Simulation summary

We ran HSE06 on Mo substituting for Al (Mo$_\text{Al}$) in α-Al$_{2}$O$_{3}$ (charge +2, spin 1/2, about C1 symmetry, nucleus: O with 3 Al at 1.89 to 2.07 Å and 1 Mo at 2.02 Å, 2.02 Å from the atom with the most spin) and found that its atomic p spin population ρ$_{p}$ (PAW sphere) is 0.020 electrons.